We ran r²SCAN on interstitial B at the Σ9 (221)[1-10] symmetric tilt grain boundary in CsCl-type NiAl (one B atom per 0.25 nm² of boundary, pulled along its normal at 0 K with the lateral lattice held, 56-site bicrystal 4.0 Å across at its narrowest with boundaries 14 Å apart) (remark: a lower structure of the boundary may exist; a rearranged structure's, as it gave way in part first, so it may depend much on the loading steps) and found that its mean lateral stress σ_lat at the normal-stress peak, tension positive is 11.2 GPa and its τ_b at peak σ_n is 0.0 GPa.